Simulation summary

According to DD-PBE0, one N atom replacing one O atom in a-InGaZnO4 cooled at a rate of 270 K ps⁻¹ (O site originally coordinated by two Zn (2.00, 2.00 Å), In (2.09 Å) and Ga (2.26 Å), EF at the CBM, referenced to ½N2 and ½O2) (remark: a learned potential made the glass; not checked against measurements, and a related check on crystals missed; one site in one model; includes a lasting rearrangement of the glass) has a defect formation energy, q = +1 of 5.15 eV.